First-principles data

* C$_{6}$H$_{6}$N$_{4}$O$_{2}$ [P$\bar{1}$]: HISS calculated smallest valence-to-conduction band gap at the same k-point 4.769 eV
* Ti2NbCo8Al [Fmmm], +2% biaxial strain in the (001) plane: r2SCAN meta-GGA longest Nb–neighbour distance in the first coordination sphere 2.746 Å, relative change in the (001) interplanar spacing -1.951 %
* Ta$_{2}$RuGe$_{2}$ [P4/mbm]: PBEsol+DMFT highest long-lived on-site d-electron moment in the paramagnetic (PM) phase 0.064 μ_B, highest instantaneous on-site magnetic moment of the d electrons 1.464 μ_B, mass enhancement m*/m 1.024
* PbBeZnSe3 [P3m1]: HSE06 hybrid DFT V/N 25 Å3/atom
* KScBi$_{2}$O$_{6}$ [R3], 25% unlike-species pairs, R3 ordering: sX-LDA calculated energy gap 3.0 eV
* TiSe$_{2}$ [R$\bar{3}$m], P = 2 GPa: HSE06+D3(BJ) average DOS within approximately ±0.2 eV of the Fermi level 0.153 states/eV per atom, ⟨v$_{F}$⟩ 4.714 10⁵ m/s
* CsAg$_{2}$PS$_{4}$ [I$\bar{4}$2m]: DFT (PBEsol) hole eff. mass (directional harmonic avg.) 0.680 m_0, second-order elastic constant C$_{11}$ 62.51 GPa, second-order elastic constant C$_{12}$ 66.17 GPa, second-order elastic constant C$_{13}$ 31.06 GPa, second-order elastic constant C$_{33}$ 48.13 GPa
* C$_{6}$Al$_{2}$Cl$_{10}$N$_{2}$S$_{4}$ [P$\bar{1}$], P = 1.5 GPa: HSE06+D3 longest Cl–neighbour distance in the first coordination sphere 2.166 Å, (V − V$_{0}$)/V$_{0}$ -11.01 %
* Ni$_{3}$P$_{2}$ [P$\bar{4}$m2], +1% uniaxial deformation along [100]: r2SCAN+rVV10 average DOS within approximately ±0.2 eV of the Fermi level 0.715 states/eV per atom, strain energy per atom 0.393 meV/atom, applied uniaxial stress (σ > 0 for tension) 0.939 GPa
* WMn$_{2}$AlB$_{4}$ [Pmmm]: DFT-LDA V/N 9 Å3/atom
* Ru$_{2}$CoNi$_{2}$Al$_{3}$ [R3m], under uniaxial strain of +3% in the [1$\bar{1}$00] direction, other dimensions fixed: r2SCAN meta-GGA calculated energy gap 0.0 eV
* C$_{8}$H$_{12}$N$_{4}$ [P$\bar{1}$]: HSE06+D3 effective mass of electrons 3.04 m_0